| formula | space group | system | functional | remark | result |
|---|---|---|---|---|---|
| Si | Fd-3m | Zr on Si's site at the Frank partial of interstitial type, Burgers vector 1/3⟨111⟩, line along ⟨110⟩, fault plane (111), core structure: 5/7 ring, with every atom fourfold, one defect per 15.4 Å of line | r2SCAN | - | distance from Zr to its nearest atom (in the bulk, charge 0) 2.54 Å; Löwdin charge of Zr (in the bulk, charge 0) 0.62 e; relaxation volume (in the bulk, charge 0) 6.6 Å³ |
| amorphous multicomponent oxide with In, Ga and Zn cations in a mole ratio of 3:2:1 | - | H atom (neighbours Ga at 1.71 Å (which has 4 O), In at 1.95 Å (5 O); nearest O at 2.44 and 2.73 Å; H at 2.10 Å) at an O vacancy holding two H (charge 0; as two H on metals; the missing O was bonded to 1 In and 2 Ga; nearest metals Ga at 2.1 Å, In at 2.1 Å, Ga at 2.4 Å, Ga at 3.2 Å and In at 3.7 Å) | LAK on r²SCAN geometries | such values missed their lab check, which had only other elements; a learned potential made the glass | quadrupole coupling C_Q of ²H 0.060 MHz; field-gradient asymmetry η 0.34 |
| rearranged form of amorphous Al2O3 with OH, after adsorbing 1.8 HF per nm² | - | reaction HF(g) → HF(surface, split or whole), 1.11 nm² cell | RPBE//r²SCAN+rVV10 | not checked against measurements; a rebuilt layer, which a real surface needn't reach; one patch of a glass that a learned potential made | mean reaction energy (from 0.9 per nm² up to this coverage) -0.83 eV |
| B4 zinc(II) oxide | - | Li in an interstitial position complexed with Ag substituting for Zn, charge +1, Cs symmetry, local vibrational mode: the 2nd highest of 5 | PBEsol at r²SCAN's lattice | its lab check passed, but had no case like this; may lie within the host's longitudinal optical band | harmonic wavenumber 579 cm-1 |
| amorphous oxide of In and Zn in the atomic ratio 1:2 | - | O atom (neighbours Zn at 1.96 Å (which has 4 O), Zn at 2.09 Å (4 O), Zn at 2.10 Å (4 O), In at 2.21 Å (5 O); 3.03 Å from the defect) at an O vacancy (charge +2; the missing O was bonded to 4 Zn; nearest metals Zn at 2.0 Å, Zn at 2.4 Å, Zn at 2.8 Å, Zn at 2.8 Å and Zn at 3.1 Å) | r²SCAN with a full core hole | such values missed their lab check; a learned potential made the glass; includes a lasting rearrangement of the glass | shift of the onset of the O K-edge absorption (relative to the same atom without the defect) 0.31 eV; shift of the centroid of the O K-edge absorption (relative to the same atom without the defect) -0.17 eV |
| amorphous oxide of Ga and Zn in the atomic ratio 1:2 | - | O atom (neighbours Ga at 1.87 Å (which has 4 O), Ga at 1.95 Å (4 O), Zn at 2.07 Å (4 O), Zn at 2.16 Å (4 O); 2.89 Å from the defect) at an O vacancy (charge +2; the missing O was bonded to 3 Zn; nearest metals Zn at 2.1 Å, Zn at 2.7 Å, Zn at 2.7 Å, Ga at 3.2 Å and Zn at 3.3 Å), 1 eV broadening applied, energy calibrant: measured ZnO peak | LAK with a full core hole on r²SCAN geometries | not checked against measurements; a learned potential made the glass; includes a lasting rearrangement of the glass | peak cross-section of the O K-edge absorption (1st of 3 peaks) 1.26 Mb; peak cross-section of the O K-edge absorption (2nd of 3 peaks) 0.59 Mb; peak cross-section of the O K-edge absorption (3rd of 3 peaks) 0.43 Mb |
| dissociation of adsorbed SiCl₃I into adsorbed SiCl₃ and I on Si/Ti-terminated C54 TiSi₂(131) (a < b < c setting) | - | - | harmonic transition-state theory on rev-vdW-DF2 | this method missed its lab check on barriers; an adsorbate has partly split; it probably has a faster way to split | log10 of the forward rate constant in s⁻¹ (200 °C) 10.1; log10 of the forward rate constant in s⁻¹ (300 °C) 10.4; log10 of the forward rate constant in s⁻¹ (400 °C) 10.7 |
| an extra H atom in amorphous W2C | - | in one cell, at the most stable site, with nearby atoms W 1.86, W 1.86, W 1.89 Å away | r2SCAN | a learned potential made the glass | Bader charge of H -0.45 e; rough partial volume of H 2.4 Å³; largest displacement of a host atom (one of W) 0.09 Å |
| monoclinic hafnium dioxide | P2₁/c | Zr substituting for Hf complexed with Si substituting for Hf, charge -1, spin 1/2, about C1 symmetry, nucleus: O with 1 Si at 1.70 Å, 1 Hf at 2.12 Å and 1 Zr at 2.14 Å, 1.7 Å from the atom with the most spin | DD-PBE0 on HSE06 geometries | - | isotropic ¹⁷O hyperfine coupling a -31.5 MHz; axial ¹⁷O hyperfine coupling b (A∥ = a + 2b) -7.72 MHz; quadrupole coupling eQVzz/h of ¹⁷O 2.48 MHz; net spin on the atom (in its Voronoi cell) 0.045 electrons |
| amorphous oxide of In and Ga in the atomic ratio 1:1 | - | Ga atom (neighbours O at 1.84, 2.00, 2.00 and 2.05 Å; H at 1.64 Å; nearest metal In at 3.29 Å; 1.64 Å from the defect) at an O vacancy with one H 3.3 Å away (charge -1; as H on metal; the missing O was bonded to 1 In and 2 Ga; the metals nearest to the vacant site are In at 1.5 Å, Ga at 1.7 Å, Ga at 2.7 Å, Ga at 3.5 Å and In at 3.7 Å) | HSE06 on r²SCAN geometries | such values missed their lab check; a learned potential made the glass; metals trap two of the electrons, and in HSE06 such forms are almost never as stable as charge +1 | quadrupole coupling C_Q of ⁷¹Ga 13.6 MHz; field-gradient asymmetry η 0.71 |
| an extra W atom in organosilicate glass (SiCOH) with one methyl group to each Si | - | charge 0, mean over cells' lowest sites | r2SCAN | the glass is a bond-switching model | Bader charge of W 1.78 e; net spin moment 0.0 μB |
| Bi substituted at the Ru position in non-crystalline Ru₅₀Ti₅₀ | - | averaged over the different sites | r2SCAN | this method missed its lab check; a learned potential made the glass; some hops end in hardly any well; only 2 sites gave a value; sites were chosen for an easy hop of the host's atom | activation energy of the vacancy hop relative to Ru's own (barrier difference less binding) -1.01 eV |
| α-quartz SiO₂(0001) with 9.7 geminal silanols per nm², Cl-substituted at 6.3 OH sites per nm² | - | one impact of a neutral 25 eV Ar atom, target at 0 K, bombarded at normal incidence, line of incidence 1.52 Å from Cl (0.7 Å above the surface) and 1.33 Å from O (2.2 Å deep), depth zero at the highest host atom, negative on the vacuum side | r²SCAN molecular dynamics | one trajectory, not a mean | kinetic energy of the slab (at 39.4 fs) 5.20 eV; kinetic energy of the slab (at 46.9 fs) 6.24 eV; kinetic energy of the slab (at 57.4 fs) 8.63 eV; kinetic energy of the slab (at 99.4 fs) 7.54 eV; kinetic energy of the slab (at 259.9 fs) 7.40 eV; kinetic energy of the slab (at 393.4 fs) 4.94 eV |
| La- and Nb-codoped o-HfO₂ (Pca2₁), La at 6.25% and Nb at 6.25% of the cation sublattice | - | (001) layer, -2% biaxial strain, one quasi-random Hf₂₈La₂Nb₂O₆₄ structure, lowest polarization-inversion path found with no constraint on the path, 32 formula units | LDA | not checked against measurements | switching barrier 32.6 meV per formula unit |
| TiAl₃ (titanium trialuminide) | I4/mmm | diffusion of interstitial S, rate-limiting saddle for diffusion confined to the (001) plane, S bonded to 5 Al and 2 Ti, with host Al atoms pushed off their ideal sites | r2SCAN | - | shortest S-Al distance 2.12 Å; shortest S-Ti distance 2.18 Å; distance of S from the nearest ideal Al site (a vacated one) 1.07 Å; length of S's hop 1.42 Å |
| Si-O bond breaking by H2O, with assistance from H₃PO₄, in the water-solvated Si(OH)₃-OSi(OH)₂F cluster model of SiO₂ | - | 3 additional explicit H₂O, etchant at 1 mol L⁻¹, alternative pathway (associative) rather than the lowest found | ωB97M-V/C-PCM//B3LYP-D4 | this method missed its lab check | Gibbs energy barrier at 25 °C (largest rise from the reactants or any minimum reached first) 77.7 kJ/mol |
| bare Mo(110) | - | band of the symmetric C-H stretch of CH3 bonded to C (one mode per cell) at the reacting site after the step Pt(MeCp)Me3 → Pt(MeCp)Me2* + Me*, 1.1 nm² cell | PBEsol | such values missed their lab check in r2SCAN+rVV10; other bonds also changed, which the equation doesn't show; the product may have lower forms | harmonic wavenumber 2900 cm-1 |
| the product complex of the gas-phase ligand exchange Rh(hfac)(CO)2 + SiH2Cl2 → RhH(CO)2 + SiHCl2OC(CF3)(CHC(CF3)(O)) | - | singlet; hfac: hexafluoroacetylacetonate | PBE0-D3(BJ)//ωB97X-D3(BJ) | not checked against measurements | enthalpy at 298 K relative to the separated reactants 16.1 kJ/mol |
| isolated Sn adatom at a close-packed step edge of Rh(100) | - | - | transition-state theory on RPBE with PBEsol's prefactor | the same calculation in r2SCAN+rVV10 missed its lab check on barriers | rate per path of descending the step by a hop (25 °C) 0.00099 s⁻¹; rate per path of descending the step by a hop (100 °C) 1.2 s⁻¹; rate per path of descending the step by a hop (250 °C) 4300 s⁻¹; rate per path of descending the step by a hop (400 °C) 390000 s⁻¹ |
| Ta substituted at the Zr position in non-crystalline Zr₄₁Si₁₁N₄₈ | - | averaged over the different sites | r2SCAN | not checked against measurements; a learned potential made the glass | substitution energy (against bulk Ta and bulk Zr) 1.11 eV |
| tetragonal (P42/nmc) ZrO2 with Nd on 6.25% of the cation sites and compensating vacancies on 1.56% of the O sites | - | clamped to the polar phase's (111) plane at -2% biaxial strain, in its own lowest orientation, one quasi-random Zr30Nd2O63 cell | LDA | not checked against measurements | shortest edge of the pseudocubic cell 5.038 Å; middle edge of the pseudocubic cell 5.070 Å; longest edge of the pseudocubic cell 5.089 Å |
| reaction AlH(dmap)* → Al(dmap)* + H* on Al-terminated NiAl(100) | - | dmap: 1-dimethylamino-2-propoxide | rev-vdW-DF2 | - | Al-H distance in the transition state (breaking bond) 3.16 Å; magnitude of the transition state's imaginary frequency (rigid slab) 450 cm-1; zero-point correction to the forward barrier -0.07 eV |
| one C atom on defective freestanding ML 1H-WSe₂ (single Se vacancy in the top plane) | - | transition-state structure for through-plane transport | r²SCAN+rVV10 | bonds of the sheet break open | deformation energy of the sheet 3.30 eV; net spin moment 0.00 μB |
| rutile TiO2 with 1 Er for Ti and 1 Ta for Ti in 16 formula units | - | lowest arrangement found, stress-free, space group Cm | r²SCAN+rVV10 | not checked against measurements; the rutile cell can't hold a distortion that may lower it | largest displacement of O from its ideal site 0.27 Å |